Computed values

Crystal; Space group; System; Method; Remark; Result
HBr/C54-TiSi2(001), clean surface; -; undissociated, 0.64 molecules/nm²; optB88-vdW; "the thin slab distorts; the surface is metastable, as it has a lower form; at best metastable, as a reacted form is lower in r2SCAN+rVV10"; d_min(Br_ads-Ti_surf) 2.76 Å
antiperovskite AuCa3N; -; structure optimized with r2SCAN; PBEsol + Boltzmann transport with a constant relaxation time; "the same calculation in r2SCAN missed its lab check on Hall coefficients for a constant mean free path; the mean Hall coefficient's sign depends on the scattering that is assumed"; normal Hall coefficient at 295 K (low field, negative for n-type conduction) 1.88 ×10⁻¹⁰ m³/C
gas-phase dissociative electron attachment e⁻ + SnMe(SiH3) → SnMe⁻ + SiH3; -; -; ωB97M-V//ωB97X-D3(BJ); not checked against measurements; minimum energy thermochemically required for the reaction at 0 K 1.38 eV
displacement of H2O from [Co(NH3)2(H2O)4]³⁺ by NH3 to form [Co(NH3)3(H2O)3]³⁺ in aqueous solution; -; -; ωB97M-V/SMD//B3LYP-D4 with no outer waters; "this method missed its lab check; the method's mean absolute error on like measurements is 8.1 log units; a species may have a lower form"; "decadic logarithm of the complexation constant at 25 °C 11.7; standard-state reaction Gibbs free energy (25 °C) -66.6 kJ/mol"
TiH* -> Ti* + H* on TiN(100) terminated by both N and Ti; -; -; r2SCAN+rVV10//rev-vdW-DF2; the same calculation in rev-vdW-DF2 missed its lab check; reaction barrier measured from the adsorbed reactant 1.20 eV
H-passivated Si(001)-(2×1) with nonrebonded SB step edges; -; reaction H* + H* → H2(g) (recombinative desorption) at two neighbouring atoms of a step's edge (Ge-H and Ge-H), surface supercell of 4.73 nm²; r2SCAN+rVV10; -; ΔZPE‡ -0.06 eV
gaseous [BPh3]2; -; -; PBE0-D3(BJ); -; "d(B-C), centre to ligand 1.560 Å; IAO charge on the central B 0.24 e; net Bader charge on the B center 2.00 e; M···M distance (M = central atom) 3.943 Å"
low-density amorphous InGaZnO4 (5.24 g/cm³); -; "O atom (bonded to 1 In, 1 Ga and 2 Zn; 3.01 Å from the defect) at an O vacancy holding one H (charge +1; as H on metal; the missing O was bonded to 1 Ga and 2 Zn; nearest metals Ga at 1.9 Å, Zn at 2.1 Å, Zn at 2.2 Å, Zn at 3.0 Å and Ga at 3.0 Å)"; r²SCAN; "not checked against measurements; a learned potential made the glass; includes a lasting rearrangement of the glass; without the cell's charged background, about 0.2 eV higher per unit of positive charge; with the core hole its sign may differ"; "ΔE_B(O 1s, initial state) with respect to the pristine-film O average 0.47 eV; defect-induced initial-state shift in the O 1s binding energy of the same atom 0.20 eV"
4H-SiC; P63mc; Ca on Si's site, 4H polytype, quasi-cubic (k) Si site, charge +1, 3 unpaired electrons, no free-carrier scattering, 1e20 defects/cm³, averaged over directions; PBEsol (partly with r2SCAN force constants) + T-matrix and Boltzmann transport; "the same calculation in r2SCAN missed its lab check on dopants that give free carriers; the defect's scattering is probably a little low; leaves out scattering by the defect's spin or reorientation; from a small supercell, whose images affect the defect strongly"; "relative lowering of the 300 K lattice thermal conductivity 65 %; added lattice thermal resistivity Δ(1/κ_L) at 300 K 4.4 m K/kW"
a-InZnO (In:Zn = 1:1); -; "O atom (bonded to 2 In and 2 Zn; 3.53 Å from the defect) at an O vacancy (charge 0; the missing O was bonded to 1 In and 3 Zn; nearest metals In at 1.5 Å, Zn at 1.7 Å, Zn at 2.4 Å, Zn at 2.4 Å and In at 3.4 Å)"; r²SCAN; "not checked against measurements; a learned potential made the glass; with the core hole its sign may differ"; "ΔE_B(O 1s, initial state) with respect to the pristine-film O average 0.09 eV; defect-induced initial-state shift in the O 1s binding energy of the same atom 0.07 eV"
exchange reaction AlF3(g) + BH3(g) → AlHF2(g) + BH2F(g); -; -; PBE0-D3(BJ)//ωB97X-D3(BJ); not checked against measurements; molar reaction enthalpy Δ_rH at T = 298 K 10.7 kJ/mol
a-InZnO (In:Zn = 1:3); -; "O atom (neighbours Zn at 2.10 Å (which has 5 O), In at 2.14 Å (5 O), In at 2.17 Å (5 O), In at 2.19 Å (5 O); 3.12 Å from the defect) at an O vacancy (charge +1; the missing O was bonded to 2 In and 2 Zn; nearest metals In at 2.0 Å, Zn at 2.4 Å, In at 2.5 Å, Zn at 2.7 Å and Zn at 2.8 Å)"; LAK on r2SCAN geometries; "a learned potential made the glass; it may ionize in a larger cell; this form is never the stable one in HSE06"; "s-projected atomic spin population (PAW sphere) 0.004 electrons; α minus β p-electron population in the atom's PAW sphere 0.046 electrons"